{"formula": "Sr3WO6 (tristrontium tungstate)", "sg": "No. 148", "case": "Nb substitutional on W, Wyckoff 3b, (x, y, z) = (0, 0, 0.5)", "xc": "r²SCAN with HSE06 band edges", "unpaired-spin count for q = +1": 0.00, "unpaired-spin count for q = 0": 1, "unpaired-spin count for q = -1": 0.00}
{"formula": "Cd4TeSeS2", "sg": "No. 121", "case": "F substitutional on Te", "xc": "r²SCAN+rVV10 with HSE06 band edges", "(+/−) level relative to the valence band maximum [eV]": 1.45, "(+/−) level's depth below the conduction band minimum [eV]": 0.15}